Calculated properties

optB88-vdW gives Sr2CoCu intermetallic (R3m, #160) a formation enthalpy of 0.07 eV per atom. PET-OMAD-S (machine-learned potential) predicts that ZnAl3 (P-6m2) has a formation enthalpy of 0.04 eV per atom. LAK predicts that Hf4PtZn intermetallic (P4/mmm, #123) has a formation enthalpy of -0.51 eV per atom. PET-OMat-S (machine-learned potential) gives HfIn2Al intermetallic (I-4m2, #119) a formation enthalpy of -0.12 eV per atom. r²SCAN gives Ti4C3N (P4/mmm) (remark: doubtful: two programs disagree under PBEsol) a formation enthalpy of -1.30 eV per atom. r²SCAN+SOC gives Y6Zn2AlIn3 intermetallic (I4mm, #107) a formation enthalpy of -0.53 eV per atom. r²SCAN predicts that KNaCu2Se2 (potassium sodium copper selenide) (P-3m1, #164) has a formation enthalpy of -0.78 eV per atom. PBEsol+D3(BJ) gives ZnHgSe2 (zinc mercury selenide) (P3m1, #156) (remark: doubtful: it includes the strain energy of another functional's geometry) a formation enthalpy of -0.31 eV per atom. PET-OMAD-S+D3(BJ) (machine-learned potential) predicts that In2P2S2Te5Se (P1, #1) has a formation enthalpy of -0.09 eV per atom. HSE06 predicts that BaSnBiTaO6 (Cm, #8) has a formation enthalpy of -2.14 eV per atom. HSE06 gives In2SeCl4 (I4/mmm, #139) a formation enthalpy of -0.58 eV per atom. SCAN gives IrPtSn4 intermetallic (P4/mmm, #123) (remark: doubtful: it includes the strain energy of another functional's geometry) a formation enthalpy of -0.45 eV per atom. PBEsol predicts that YPd2CuGa2 intermetallic (P-3m1, #164) has a formation enthalpy of -0.66 eV per atom. HSE06 gives HfRh2Cu (Fm-3m) a formation enthalpy of -0.77 eV per atom. Experiment gives Y2O3 (Ia-3) a formation enthalpy of -1905.3 kJ/mol (298 K). WC predicts that monoclinic Y2O3 (C2/m, #12) (remark: doubtful: it includes the strain energy of another functional's geometry) has a formation enthalpy of -3.82 eV per atom. SCAN gives Ti3In intermetallic (P4/mmm, #123) (remark: doubtful: it includes the strain energy of another functional's geometry) a formation enthalpy of -0.17 eV per atom.